When the band of the antisymmetric C-H stretch of CH3 bonded to Si (6 modes per cell) at the reacting site after the step N-H* + SiMe3(NMe2) → N-SiMe3* + HNMe2 on α-cristobalite SiO2(101) with a surface NH2 density of 4.9 nm⁻² (1.6 nm² cell) is calculated with r²SCAN+rVV10 (remark: such values missed their lab check in r2SCAN+rVV10; one of several forms of this termination; the product may have lower forms), the lowest harmonic frequency in the band is 3090 cm^-1 and the maximum harmonic wavenumber among the band's modes is 3103 cm^-1.
We ran r²SCAN+rVV10 on the band of the bend of SiH bonded to Ge and two Si (mixed with the bend of SiH bonded to three Si; 2 modes per cell) at the reacting site after the step SiH2Cl2(g) → SiHCl2* + H* (at two bonded surface atoms (bare Ge and bare Ge)) on otherwise H-terminated Si(110) (1.3 nm² cell) (remark: the product may have lower forms) and found that its lowest harmonic frequency in the band is 627 cm^-1 and its maximum harmonic wavenumber among the band's modes is 638 cm^-1.